First-principles data

Q: What does DFT (r2SCAN) give for Ni2CoS6 in Pnnm?
A: The formation energy per atom is -0.4 eV atom⁻¹.